Task: estimate the r²SCAN result for a (10-10)-oriented BaRh<sub>2</sub>In surface (space group R-3m, rhombohedral) (4.0 Å film).
Answer: DOS within ~0.2 eV of E<sub>F</sub> 0.563 states/eV per atom

Task: estimate the PET-OMat-S (machine-learned potential) result for the (101) surface of Ti4VFe5 (space group P4/mmm) (11.4 Å film).
Answer: E<sub>surf</sub> 2.8 J/m²

Q: What does r²SCAN+D3(BJ) give for Hf<sub>2</sub>Se<sub>3</sub> (space group P2<sub>1</sub>/m, monoclinic)?
A: The calculated energy band gap is 0.0 eV.

Task: estimate the r²SCAN result for La<sub>8</sub>SnSb<sub>3</sub>Te<sub>4</sub> (space group R-3m, rhombohedral).
Answer: a-axis length 9.252 Å and unit-cell edge length c 22.66 Å